When molybdenum at the tungsten position in WSi$_{2}$ (I4/mmm) (element-rich limits at μ$_{i}$ = μ$_{i}$(pure element) or where a vacancy formation energy reaches zero, other compounds neglected) is calculated with r²SCAN (remark: not checked against measurements; may not be converged with the cell's size), the dissolution energy of Mo from bulk Mo (W-rich) is -0.49 eV and the dissolution energy of Mo from bulk Mo (Si-rich) is -1.42 eV.

When Br trapped at a vacancy in Ir (Fm$\bar{3}$m) (Br coordination: 12 Ir, incl. E$_{f}$(vacancy), Br source: HBr, H$_{2}$ released) is calculated with r²SCAN (remark: not checked against measurements), the dissolution energy neglecting zero-point vibrations is 5.39 eV and the heat of solution with zero-point correction is 5.37 eV.

We ran r²SCAN+rVV10 on one H2O molecule in organosilicate glass (SiCOH) with CH2 as a quarter of its bridges (modelled as Si32C16O48H32) (at one cell's lowest site, centred 2.26 Å from the nearest atom of the undisturbed glass, closest contact H to O 1.95 Å) (remark: not checked against measurements; the glass is a bond-switching model) and found that its solution energy E$_{sol}$ (gas-phase reference, negative = bound) is -0.59 eV and its ZPE correction to the solution energy is 0.10 eV.

When an extra Ru atom in borophosphosilicate glass with 3 B and 2 P per 14 Si (+2 charge state, Fermi level at the middle of the gap, averaged over supercells using the most stable site in each) is calculated with r²SCAN (remark: not checked against measurements; the glass is a bond-switching model), the incorporation energy with respect to bulk Ru is 5.32 eV and the solution energy relative to an isolated Ru atom is -0.95 eV.

When an In atom dissolved interstitially in amorphous Al$_{3}$O$_{3}$N (total cell charge 0, mean over cells of the lowest-energy site) is calculated with PBEsol on r²SCAN geometries (remark: not checked against measurements; a learned potential made the glass; charge or spin leaves the guest in some cells; this method may prefer other sites), the incorporation energy with respect to bulk In is 2.90 eV and the solution energy relative to an isolated In atom is 0.17 eV.

We ran rev-vdW-DF2 on r²SCAN+rVV10 geometries on one HF molecule in amorphous SiO$_{2}$ (OH/Si = 1/6, modeled as Si$_{36}$O$_{75}$H$_{6}$) (min.-energy site, 1 cell, d(center–nearest atom) = 2.06 Å in pristine glass, min. contact d(H···O) = 1.59 Å) (remark: not checked against measurements; the glass is a bond-switching model) and found that its solution energy E$_{sol}$ (gas-phase reference, negative = bound) is -0.61 eV.

We ran r²SCAN on r²SCAN+rVV10 geometries on one N2 molecule in HfO$_{2}$ in non-crystalline form (min.-energy site, 1 cell, d(center–nearest atom) = 2.18 Å in pristine glass, min. contact d(N···O) = 2.34 Å) (remark: not checked against measurements; a learned potential made the glass; for the intact gas, which may also react with the glass) and found that its solution energy E$_{sol}$ (gas-phase reference, negative = bound) is 1.73 eV.

We ran DD-PBE0 on r²SCAN geometries on an extra Zn atom in borosilicate glass with four B to 15 Si (charge +2, Fermi level at mid-gap, mean over cells' lowest sites) (remark: not checked against measurements; the glass is a bond-switching model) and found that its solution energy relative to an isolated Zn atom is 0.40 eV.

We ran HSE06 on r²SCAN geometries on an interstitial Mg in fluorinated silica glass (SiOF) containing 7% F (+1 charge state, Fermi level at the middle of the gap, averaged over supercells using the most stable site in each) (remark: not checked against measurements; the glass is a bond-switching model) and found that its solution energy relative to an isolated Mg atom is -1.05 eV.

When an B atom dissolved interstitially in amorphous Ta$_{4}$N$_{5}$ (relaxed from the largest voids, site-averaged) is calculated with r²SCAN (remark: not checked against measurements; a learned potential made the glass; the glass settled further at some sites), the incorporation energy with respect to bulk B is 0.34 eV.

We ran r²SCAN on an aluminum interstitial in MoC (P$\bar{6}$m2) (remark: not checked against measurements) and found that its E$_{sol}$(Al) vs. bulk Al is 5.51 eV.

We ran PBEsol on r²SCAN geometries on an Bi atom dissolved interstitially in amorphous Al$_{2}$O$_{3}$ (total cell charge 0, mean over cells of the lowest-energy site) (remark: not checked against measurements; a learned potential made the glass) and found that its incorporation energy with respect to bulk Bi is 3.41 eV and its solution energy relative to an isolated Bi atom is 0.51 eV.

We ran optB86b-vdW on r²SCAN geometries on iron at the nitrogen position in TiN (Fm$\bar{3}$m) (element-rich limits at μ$_{i}$ = μ$_{i}$(pure element) or where a vacancy formation energy reaches zero, other compounds neglected) (remark: not checked against measurements) and found that its dissolution energy of Fe from bulk Fe (Ti-rich) is 3.57 eV and its dissolution energy of Fe from bulk Fe (N-rich) is 6.09 eV.

We ran HSE06 on r²SCAN geometries on an interstitial La atom in a-SiC:H with 42% H (+3 charge state, Fermi level at the middle of the gap, averaged over supercells using the most stable site in each) (remark: not checked against measurements; the glass is a bond-switching model) and found that its solution energy relative to an isolated La atom is -0.84 eV.

We ran r²SCAN+rVV10 on rescaled r²SCAN geometries on O trapped at a vacancy of Al in ScAl (Pm$\bar{3}$m) (relative to the vacancy-free host, O adjacent to 1 Al and 4 Sc, H$_{2}$O as O source and H$_{2}$ as by-product, pure Al as reservoir for the removed Al) (remark: not checked against measurements) and found that its dissolution energy neglecting zero-point vibrations is -1.67 eV and its E$_{sol}$ incl. r2SCAN ZPE is -1.89 eV.

We ran optB86b-vdW on r²SCAN geometries on silicon at the aluminum position in Ti$_{2}$AlN (P6$_{3}$/mmc) (remark: not checked against measurements) and found that its solution energy of Si relative to bulk Si and bulk Al is -0.20 eV.

When titanium at the tantalum position in Ta$_{2}$N (P$\bar{3}$1m) is calculated with RPBE on r²SCAN geometries (remark: not checked against measurements), the solution energy of Ti relative to bulk Ti and bulk Ta is -0.85 eV.

We ran PBEsol on rescaled r²SCAN geometries on a hydrogen interstitial in Zr (P6$_{3}$/mmc) (energetically most favorable site, gaseous H$_{2}$ as the H reservoir) and found that its dissolution energy neglecting zero-point vibrations is -0.57 eV and its E$_{sol}$ incl. r2SCAN ZPE is -0.55 eV.

We ran optB86b-vdW on r²SCAN geometries on aluminum at the nitrogen position in Nb$_{4}$N$_{3}$ (I4/mmm) (energetically preferred site among the inequivalent ones) (remark: not checked against measurements) and found that its Al impurity formation energy, referenced to bulk Al and N$_{2}$ is 7.38 eV.

We ran r²SCAN on germanium at the silicon position in CoSi$_{2}$ (Fm$\bar{3}$m) (remark: not checked against measurements) and found that its solution energy of Ge relative to bulk Ge and bulk Si is 0.77 eV.

When P trapped at a vacancy of Si in NiSi (Pnma) (P coordination: 6 Ni + 2 Si, incl. E$_{f}$ of the Si vacancy, μ_P from P2(g), μ_Si from elemental Si) is calculated with r²SCAN (remark: not checked against measurements), the dissolution energy neglecting zero-point vibrations is -0.80 eV and the heat of solution with zero-point correction is -0.77 eV.

When an interstitial Sn solute atom in organically modified silicate glass (SiCOH) with two methyl groups to every three Si (+1 charge state, Fermi level at the middle of the gap, averaged over supercells using the most stable site in each) is calculated with DD-PBE0 on r²SCAN geometries (remark: not checked against measurements; the glass is a bond-switching model), the solution energy relative to an isolated Sn atom is -0.88 eV.

When zinc at the titanium position in TiSi$_{2}$ (Fddd) is calculated with optB86b-vdW on r²SCAN geometries (remark: not checked against measurements), the solution energy of Zn relative to bulk Zn and bulk Ti is 3.52 eV.

When Cl trapped at a vacancy of Al in Al$_{3}$Sc (Pm$\bar{3}$m) (relative to the vacancy-free host, Cl adjacent to 8 Al and 4 Sc, HCl as Cl source and H$_{2}$ as by-product, pure Al as reservoir for the removed Al) is calculated with r²SCAN+rVV10 on rescaled r²SCAN geometries (remark: not checked against measurements), the dissolution energy neglecting zero-point vibrations is 2.28 eV and the E$_{sol}$ incl. r2SCAN ZPE is 2.25 eV.